Computed values

With PBE+D3, we obtain for orthorhombic GeO8Si2Sn (Cmmm) an E − E(Immm ordering) of -3.329 meV per atom.